DFT results

compound & symmetry & case & theory & remark & result & experiment \\
\hline
tetragonal Sn2Cd2SeTe3 & No. 139 & - & PET-OMAD-S (machine-learned potential) & - & shear modulus (Hill average) 22.20 GPa; Young's modulus (Hill average) 57.66 GPa; elastic constant C11 104.0 GPa; elastic constant C12 23.37 GPa; elastic constant C13 19.93 GPa; elastic constant C33 95.70 GPa & - \\
hexagonal RbPbBi & No. 186 & +1% isotropic strain within the (11-20) plane & N12 & - & volume 43.9 Å³/atom & - \\
Fe13Ge3 & Pm-3m & +1.5% uniaxial strain along [111] & PET-OMat-S (machine-learned potential) & - & volume 11.8 Å³/atom & - \\
tetragonal PtIn3 & No. 139 & - & OFR2 & - & formation energy -0.06 eV/atom & - \\
Na2ZnBr2I2 & P1 & - & DFT-HSE06 & - & calculated smallest direct gap 4.465 eV; shear modulus (Hill average) 2.55 GPa; Young's modulus (Hill average) 6.78 GPa; Poisson's ratio (Hill average) 0.327; longitudinal speed of sound in a polycrystal 1.775 km/s; transverse speed of sound in a polycrystal 0.899 km/s & - \\
tetragonal Ca3SiO5 & No. 140 & - & DFT-r2SCAN & - & formation energy -3.27 eV/atom & Ca3SiO5 (phase not stated): formation enthalpy -688.1 kcal/mol, or -3.315 eV/atom (single crystal, 298 K) \\
trigonal Mn2Co3Ge & No. 164 & - & MACE-MPA-0 (machine-learned potential) & without LO-TO splitting & highest zone-center phonon frequency 270 cm-1 & - \\
orthorhombic La2Ni2Ag & No. 65 & - & WC & - & density of states within about 0.2 eV of the Fermi level 0.787 states/eV per atom & - \\
cubic Cr2AuSe4 & No. 227 & two-up, two-down spin sequence & DFT-r2SCAN & - & largest spin moment on one atom 2.810 μB; energy relative to the parallel start 98.78 meV per Cr atom & - \\
rhombohedral Cd7O3Te4 & No. 160 & - & DFT-r2SCAN & - & density of states within about 0.4 eV of the Fermi level 0.139 states/eV per atom & - \\
tetragonal HfPd2In & No. 123 & +0.8% isotropic strain within the (001) plane & MACE-MPA-0 (machine-learned potential) & - & volume 18.6 Å³/atom & - \\
tetragonal Ti8Mn3Ag & No. 123 & - & DFT-PBEsol & - & bulk modulus 144 GPa & - \\